First-principles data

Within DFT (PBEsol), neutral Al on the Ga site (Al_Ga) in GaAlBN3 (Cmc21, #36) (24-atom cell, from the pure elements) is found to have a defect formation enthalpy ΔH_f of -1.79 eV.
Within DFT-LDA, MgBeZnTe3 (P3m1, #156) is found to have a direction-averaged hole mass m_h (harmonic mean) of 0.269 m_e.
The (110) face of Y3PdZn2 (P4/mmm, #123) (7.5 Å film) was studied in r2SCAN meta-GGA, where its theoretical electronic band gap equals 0.00 eV.
The (110) surface of DyHg (Pm-3m) (5.2 Å film) was studied in MS0 (remark: doubtful: it includes the strain energy of another functional's geometry), where its surface energy per unit area equals 0.33 J/m².
Within mBEEF, a neutral Sc vacancy (site 2 of 3) in Sc6InAlN8 (P-42m) (32-atom cell, from the pure elements) (remark: doubtful: the cell, or its vacuum, may be too small for this result) is found to have a defect formation enthalpy ΔH_f of 9.00 eV.
Within DFT (PBEsol), a substitutional Ta impurity at the Ga site (Ta_Ga) (4-fold site) in monoclinic gallia (1 in 16) (remark: doubtful: the moment doesn't fit the electron count, so bands are partly filled on this k-mesh) is found to have a total spin moment per cell of 0.889 μ_B and a largest atomic spin magnetic moment of 0.334 μ_B.
Within HSE06 hybrid DFT, a substitutional Se impurity at the Br site (Se_Br) (5-fold site) in CsBeBr3 (C2/m, #12) (1 in 24) is found to have an energy of substitution of 2.39 eV.
Within r2SCAN+rVV10, the neutral Al vacancy (V_Al) (site 3 of 6) in Ru3CuAl6 (Amm2, #38) (30-atom cell) is found to have a density of states within about 0.4 eV of the Fermi energy of 0.346 states/eV per atom.
CoPt3Cu2 (Pmm2) was studied in r2SCAN+rVV10, where its density of states within about 0.4 eV of the Fermi energy equals 0.792 states/eV per atom, its near-E_F spin polarization equals -28.96 % and its largest atomic spin magnetic moment equals 2.175 μ_B.
Within HISS, a (100) film of SrIr2Si2 (about 8 Å thick (on the ordered crystal's own axes), with Co for the outermost Ir) is found to have a vacuum work function of 3.73 eV.
Within optB86b-vdW, a sheet of Bi3S4 (R-3m) (1 layer) is found to have a density of states within about 0.2 eV of the Fermi energy of 0.310 states/eV per atom.
A 2D sheet of Hf3S2SeTe3 (P31m, #157) (2 layers) was studied in TM, where its theoretical electronic band gap equals 0.00 eV.